First-principles data

Calculations on Hf2CuAs4 [P-4m2, no. 115] with DFT (r2SCAN) yield a volume per atom of 18.2 Å^3/atom. With hybrid DFT (HSE06), we obtain for ScSn2TaO6 [Fm-3m, no. 225] a calculated direct gap Eg,dir of 2.792 eV and a median optical transition energy of 6.243 eV.